Calculated properties

Compound	Symmetry	Functional	Remark	Magnetic moment per atom [Bohr magnetons per atom]
HfTaN<sub>2</sub>	P4/mmm, No. 123	r²SCAN	-	0.0
CuZn<sub>2</sub>Ga	Pmm2, No. 25	r2SCAN+rVV10	-	0.0
antifluorite Be<sub>2</sub>Si	-	PBEsol	-	0.0
GeSi2	I41/amd	r2SCAN+rVV10	-	0.0
Y2B5	P21/c	r²SCAN	-	0.0
Zr<sub>5</sub>RuSb<sub>3</sub>	P6<sub>3</sub>/mcm, No. 193	r²SCAN	-	0.0
SiS<sub>2</sub> (silicon(IV) sulfide)	I-4, No. 82	HSE06	-	0.0
ScTi<sub>3</sub>Mo<sub>3</sub>	R-3, No. 148	r²SCAN	-	0.0
RhVO4	Imma	r2SCAN+U	-	0.0
ZnGaBO<sub>4</sub>	R3, No. 146	r²SCAN	-	0.0
GeRuS	Pmn2<sub>1</sub>, No. 31	r2SCAN+rVV10	-	0.0
CaScTaNbO<sub>3</sub>N<sub>3</sub>	R3, No. 146	HSE06	-	0.0
HfIr<sub>2</sub>B<sub>2</sub>	Cc, No. 9	r²SCAN	-	0.0
ZnBe<sub>2</sub>Te<sub>3</sub>	P3m1, No. 156	r2SCAN+rVV10	-	0.0
Sc2GaAl5	I4mm	r²SCAN	-	0.0
Li2La2Pr4Ga	Amm2	r²SCAN	4f moments left out; the magnetic order is undecided	0.0